{"formula": "InNi2Tb2", "sg": "Cmmm, #65", "case": "(0 1 0)-oriented surface, top layer a half-occupied layer of In, then Tb", "xc": "DFT-r2SCAN", "surface energy [J/m²]": 1.3}
{"formula": "WYN3", "sg": "C2/c, #15", "case": "(0 0 1)-oriented surface, top layer N, then 2 N, from the bulk band edges", "xc": "DFT-HSE06", "ionization potential [eV]": 6.6}
{"formula": "In2Ag2SeS3", "sg": "C2, #5", "case": "V_Se defect, at the defect's most favorable μ limit", "xc": "r²SCAN+rVV10 with HSE06 band edges", "remark": "further charges may be stable", "formation energy with Fermi level at valence band top (charge +2) [eV]": 1.23, "formation energy with Fermi level at valence band top (charge 0) [eV]": 1.75, "formation energy with Fermi level at valence band top (charge -1) [eV]": 3.03, "formation energy with Fermi level at valence band top (charge -2) [eV]": 4.76}
{"formula": "Mg2InPN4", "sg": "Pmn21", "case": "Sn on In's site", "xc": "DD-RSH-CAM", "remark": "further charges may be stable", "transition level above valence band (+1/0) [eV]": 3.50, "transition level below conduction band (+1/0) [eV]": 0.41, "transition level above valence band (0/-1) [eV]": 3.74, "transition level below conduction band (0/-1) [eV]": 0.17}
{"formula": "InNaS2", "sg": "R-3m, #166", "case": "(10-11)-oriented surface, top layer a half-occupied layer of Na, then S", "xc": "DFT-r2SCAN", "filled surface states above valence top [eV]": 0.22, "tensile surface stress averaged over directions [N/m]": 0.7}
{"formula": "pyrite-type MgSe2", "case": "O_Se defect, at the defect's most favorable μ limit", "xc": "r²SCAN with HSE06 band edges", "formation energy with Fermi level at valence band top (charge 0) [eV]": 2.42, "formation energy with Fermi level at valence band top (charge -1) [eV]": 3.56, "formation energy with Fermi level at valence band top (charge -2) [eV]": 5.02}
{"formula": "MnAg6F12", "sg": "R-3, #148", "case": "(11-20)-oriented surface, top layer AgF, then AgF and F", "xc": "DFT-r2SCAN", "tensile surface stress averaged over directions [N/m]": -0.1}
{"formula": "SrTe2F10", "sg": "C2/c", "case": "interstitial F", "xc": "DD-RSH-CAM", "remark": "further charges may be stable", "transition level above valence band (+1/-1) [eV]": 4.05, "transition level below conduction band (+1/-1) [eV]": 5.01}
{"formula": "Sn3Eu", "sg": "Pm-3m, #221", "case": "(1 1 0)-oriented surface, top layer a half-occupied layer of Sn, then EuSn", "xc": "DFT-r2SCAN", "surface energy [J/m²]": 0.6}
{"formula": "ZnCu2SiTe2Se2", "sg": "Fmm2, #42", "case": "(0 1 0)-oriented surface, top layer a half-occupied layer of Cu2Te2, then ZnSiSe2", "xc": "DFT-r2SCAN", "tensile surface stress averaged over directions [N/m]": 0.5}
{"formula": "fergusonite NbYO4", "sg": "C2/c, #15", "case": "Y_Nb defect", "xc": "r²SCAN with HSE06 band edges", "remark": "further charges may be stable", "transition level above valence band (-1/-2) [eV]": 1.44, "transition level below conduction band (-1/-2) [eV]": 3.80}
{"formula": "Bi4In3Ca", "sg": "C2/m, #12", "case": "(0 0 1)-oriented surface, top layer In, then Bi", "xc": "r²SCAN+rVV10", "work function [eV]": 4.1}